First-principles data

Crystal & Symmetry & Case & Method & Frequency of the lowest Γ-point optical mode (negative values denote imaginary frequencies) [cm⁻¹] \\
\hline
Cd$_{2}$SSe & P$\bar{4}$m2 & biaxial ε$_{∥}$ = +1.5%, (001) plane & GGA-PBEsol & 47.25 \\
tin telluride & R3m & - & GGA-PBEsol & 30.21 \\